First-principles data

tetragonal AlGa4PAs4 (No. 119) by r²SCAN+D3(BJ) -> electron effective mass m* 0.10 m_0
cubic SnTiSr2O6 (No. 225), +2% biaxial strain parallel to (001) by DFT-PBE -> electron effective mass m* 2.52 m_0
NaLiS2 (P3m1), +1% biaxial strain in the (0001) plane by TASK -> electron effective mass m* 0.71 m_0
monoclinic SnGeSi6O16 (No. 5), +1% biaxial strain parallel to (010) by DFT-PBEsol -> electron effective mass m* 0.81 m_0
cubic HfSr2GeO6 (No. 225) by DFT-PBE -> electron effective mass m* 0.37 m_0
trigonal Ge3Br2I4 (No. 164) by DFT (LDA) -> electron effective mass m* 0.44 m_0
Sc2Ge2S5 (P-3m1) by GLLB-SC -> electron effective mass m* 0.41 m_0
tetragonal Sn2Ba3 (No. 96) by DFT (LDA) (remark: doubtful: the k-points may have missed a band edge, or a crossing of bands) -> electron effective mass m* 1.10 m_0
tetragonal Hf2SrPbO6 (No. 123) by DFT-PBE (remark: doubtful) -> electron effective mass m* 0.80 m_0
trigonal AlGa2As3 (No. 156), -2.25% biaxial (0001) strain at constant perpendicular cell length by DFT-PBEsol -> electron effective mass m* 0.07 m_0
rhombohedral Hg6Pb2SeSTe6 (No. 160) by DFT (LDA) -> electron effective mass m* 0.24 m_0
cubic SrSnO3 (Pm-3m) by TPSS -> electron effective mass m* 0.20 m_0
tetragonal TiHfPb2O6 (No. 99), -1% biaxial strain parallel to (001) by DFT-PBEsol (remark: doubtful) -> electron effective mass m* 0.47 m_0
ZnSiN2 (P3m1) by TPSS -> electron effective mass m* 0.22 m_0
Al2SeS, atomically thin sheet, in-plane εxx = εyy = +1.5% by DFT-PBEsol -> electron effective mass m* 0.47 m_0
InScO3 (P3m1) by WC -> electron effective mass m* 0.35 m_0
orthorhombic Ti2HfBa3O9 (No. 38) by DFT-PBEsol -> electron effective mass m* 0.81 m_0
tetragonal SnTiCa2O6 (No. 123) by DFT-r2SCAN (remark: doubtful) -> electron effective mass m* 0.69 m_0
rhombohedral BiAgO2 (No. 166), +1.5% biaxial strain parallel to (0001) by DFT-r2SCAN -> electron effective mass m* 0.46 m_0
ZrTi2S6 (P-3m1), on the lattice of ZrSn2S6 by PBE+rVV10L (remark: doubtful) -> electron effective mass m* 0.42 m_0
monoclinic Cd2SSe (No. 8), applied [100]–[010] shear of +3% by DFT (LDA) -> electron effective mass m* 0.07 m_0
InP, +1.2% biaxial strain parallel to (001) by DFT-r2SCAN -> electron effective mass m* 0.07 m_0; vs measured: unstrained InP (F-43m): electron mass 0.077 m_e (at Γ)
trigonal Au3RbO2 (No. 164) by r²SCAN+D3(BJ) -> electron effective mass m* 1.21 m_0
orthorhombic Zn3HgSe2Te2 (No. 25), under uniaxial strain of +1.5% in the [100] direction, other dimensions fixed by PBEsol+D3(BJ) -> electron effective mass m* 0.04 m_0